Crystal, Case, Theory, Remark, Result
CH₃CH(CH₃)OH* dissociation to CH₃CH(CH₃)O* + H* on CH₂CHCH₂/Mo(110) with 2.7 CH₂CHCH₂ species/nm², 1.12 nm² cell, RPBE//rev-vdW-DF2, "the barrier may be too high, as the path starts above the reactants' lowest state; the reactant is unbound in this method, so this means little", "forward barrier Ea,fwd, referenced to the adsorbed reactant 0.69 eV"
the reaction Rh(hfac)(CO)2* → Rh(hfac)(CO)* + CO* on Rh(111) precovered with 4.5 C2H5 per nm², "1.57 nm² cell, hfac: hexafluoroacetylacetonate", optB88-vdW//rev-vdW-DF2, the same calculation in rev-vdW-DF2 missed its lab check on clean surfaces' barriers, "forward barrier Ea,fwd, referenced to the adsorbed reactant 0.18 eV; energy of the activated complex relative to the reactant in the gas phase -2.22 eV; ETS(covered) − ETS(clean), both relative to the gas phase 0.81 eV"
NH₃* dissociation to NH₂* + H* on C₂H₅/Ru(0001) with 5.9 C₂H₅ species/nm², 1.02 nm² cell, RPBE//rev-vdW-DF2, "the reactant is unbound in this method, so this means little", "forward barrier Ea,fwd, referenced to the adsorbed reactant 1.34 eV"
HCOOH* dissociation to COOH* + H* on CO/Ir(111) with 7.8 CO species/nm², 1.03 nm² cell, rev-vdW-DF2, "this method missed its lab check on clean surfaces' barriers; the layer rearranges into a higher form than its reference, and a lower one may exist; the saddle is mainly another motion than the bond's breaking", "forward barrier Ea,fwd, referenced to the adsorbed reactant 0.75 eV; Ea,rev (from separately adsorbed products) 1.06 eV; ETS(covered) − ETS(clean), both relative to the gas phase 0.33 eV"
CHC(C)CHCHC* → CHCCHCHC* + C* on Al-terminated Ni₂Al₃(101̄1), -, optB88-vdW//rev-vdW-DF2, the same calculation in rev-vdW-DF2 missed its lab check, "forward barrier Ea,fwd, referenced to the adsorbed reactant 1.09 eV"
fragmentation of adsorbed CH₃N(CH₃)CH₂CHNCH into N(CH₃)₂ and CH₂CHNCH adspecies on Al-terminated NiAl(100), -, r²SCAN+rVV10//rev-vdW-DF2, the same calculation in rev-vdW-DF2 missed its lab check, "forward barrier Ea,fwd, referenced to the adsorbed reactant 0.80 eV"
splitting of surface-bound Co(CH₂CHCH₂)(CO)₃ into adsorbed Co(CH₂CHCH)(CO)₃ and one hydrogen adatom on the silicon-terminated (111) face of CoSi₂ precovered with 6.1 iodine atoms per square nanometer, 1.49 nm² cell, r²SCAN+rVV10//rev-vdW-DF2, "the same calculation in rev-vdW-DF2 missed its lab check on clean surfaces' barriers; the barrier may be far too high, as the path may not begin at the reactant's lowest pose; the layer rearranges into a higher form than its reference, and a lower one may exist; the search may have missed a lower arrangement of the layer", "forward barrier Ea,fwd, referenced to the adsorbed reactant 1.14 eV; energy of the activated complex relative to the reactant in the gas phase 0.63 eV"
reaction AlCl* → Al* + Cl* on Al/Cu-terminated η2-CuAl(001) (axes b < c < a), -, optB88-vdW//rev-vdW-DF2, the same calculation in rev-vdW-DF2 missed its lab check, "forward barrier Ea,fwd, referenced to the adsorbed reactant 0.29 eV; energy of the activated complex relative to the reactant in the gas phase -1.62 eV"